First-principles data

amorphous HfO2 on amorphous Al2O3, Al atom (bonded to 1 H at 1.77 Å and 4 O at 1.81 to 1.87 Å; bonded to the added H; 5.3 Å into the amorphous Al2O3 from the other interface) at interstitial H (charge -1; 4.7 Å into the amorphous Al2O3 from the interface) in a stack
functional: r2SCAN ΔSCF on HSE06 geometries
remark: atoms' shifts narrowly missed their lab check; one small model of the interface; the frozen core made Al's shifts 12% off in test molecules
Al 2p core-level shift with respect to the mean binding energy in the interior of a-Al$_2$O$_3$ without the defect: -0.48 eV

h-BN, $\mathrm{O_{N}}$–$\mathrm{Al_{B}}$ center, at the measured lattice, charge +1, atom: Al with 3 N at 1.74 to 2.01 Å and 1 O at 1.79 Å, part of the defect
functional: PBEsol ΔSCF on r2SCAN geometries
remark: such values missed their lab check, which had only other elements
Al 2p core-level shift with respect to Al_B in the 0 charge state: 2.01 eV

Al$_2$O$_3$ on InGaZnO$_4$ (both amorphous), Al atom (bonded to 4 O at 1.73 to 1.82 Å; 3.0 Å from the defect's centre; 5.4 Å into the amorphous Al2O3 from the interface) at In on Al's site (charge 0; 5.1 Å into the amorphous Al2O3 from the interface) in a stack
functional: HSE06 ΔSCF
remark: atoms' shifts narrowly missed their lab check; one small model of the interface; the frozen core made Al's shifts 12% off in test molecules
Al 2p core-level shift with respect to the mean binding energy in the interior of a-Al$_2$O$_3$ without the defect: 0.00 eV

amorphous Al2O3 on amorphous SiO2, Al atom (bonded to 3 O at 1.68 to 1.79 Å and 1 H at 1.69 Å; bonded to the added H; 1.2 Å into the amorphous Al2O3 from the interface) at an O vacancy with added H (charge +1; 1.1 Å into the amorphous Al2O3 from the interface) in a stack
functional: PBEsol ΔSCF on HSE06 geometries
remark: atoms' shifts narrowly missed their lab check; one small model of the interface; the frozen core made Al's shifts 12% off in test molecules
Al 2p core-level shift (CLS) referenced to the same atom in the defect-free cell: 0.56 eV
Al 2p chemical shift due to initial-state effects, relative to the same atom in the defect-free system: 0.75 eV
final-state (screening) contribution to the Al 2p binding energy shift relative to the same atom in the defect-free structure: -0.19 eV

corundum (Al$_2$O$_3$), $\mathrm{Ca_{Al}}$–$\mathrm{C_{O}}$ center, charge +1, atom: Al with 3 O at 1.72 to 1.75 Å and 1 C at 1.93 Å, 1.9 Å from the defect
functional: HSE06 ΔSCF on r2SCAN geometries
remark: such values missed their lab check, which had only other elements
change in aluminum 2p binding energy from its perfect-crystal value: -0.37 eV

Al$_2$O$_3$ on InGa$_3$Zn$_2$O$_8$ (both amorphous), Al atom (bonded to 4 O at 1.76 to 1.88 Å and 1 N at 1.98 Å; bonded to the added N; 3.2 Å into the amorphous Al2O3 from the interface) at an O vacancy with added N (charge +5; 5.0 Å into the amorphous Al2O3 from the interface) in a stack
functional: r2SCAN ΔSCF on HSE06 geometries
remark: atoms' shifts narrowly missed their lab check; one small model of the interface; includes a wider rearrangement of the stack; atoms move off their sites; the frozen core made Al's shifts 12% off in test molecules
Al 2p core-level shift with respect to the mean binding energy in the interior of a-Al$_2$O$_3$ without the defect: 1.38 eV

MgO in Fm-3m, Al on Mg's site next to Li on Mg's site, charge 0, atom: Al with 6 O at 1.93 to 2.02 Å, part of the defect
functional: PBEsol ΔSCF on r2SCAN geometries
remark: such values missed their lab check, which had only other elements
Al 2p core-level shift with respect to Al_Mg in the +1 charge state: -0.42 eV